According to DFT-PBE, a two-dimensional (2D) nanosheet of C has an average in-plane Young's modulus Y2D of 343.9 N/m.
At the PET-OMAD-S (machine-learned potential) level, a two-dimensional (2D) nanosheet of MoSeTe shows an average in-plane Young's modulus Y2D of 94.95 N/m.
At the DFT (LDA) level, a sheet of InI shows an average in-plane Young's modulus Y2D of 14.32 N/m.
According to DFT-PBE, a two-dimensional (2D) nanosheet of CdI₂ has an average in-plane Young's modulus Y2D of 19.98 N/m.
According to PET-OMat-S (machine-learned potential), a two-dimensional (2D) nanosheet of SnTeSe has an average in-plane Young's modulus Y2D of 36.60 N/m.
At the MACE-MPA-0 (machine-learned potential) level, a sheet of NbO2 shows an average in-plane Young's modulus Y2D of 180.2 N/m.
At the DFT-PBEsol level, a two-dimensional (2D) nanosheet of SnSe shows an average in-plane Young's modulus Y2D of 46.40 N/m.
At the DFT-PBEsol level, a two-dimensional (2D) nanosheet of HfS₂ shows an average in-plane Young's modulus Y2D of 80.63 N/m.
According to DFT-PBE, a two-dimensional (2D) nanosheet of InTe has an average in-plane Young's modulus Y2D of 39.83 N/m.
At the PBE+D3 level, a two-dimensional (2D) nanosheet of ZnAl₂S₄ shows an average in-plane Young's modulus Y2D of 117.9 N/m.
According to PET-OMat-S (machine-learned potential), a two-dimensional (2D) nanosheet of ZrSnSe₄ has an average in-plane Young's modulus Y2D of 45.97 N/m.
According to DFT-PBEsol, a sheet of Sn2SSe (remark: doubtful) has an average in-plane Young's modulus Y2D of 37.50 N/m.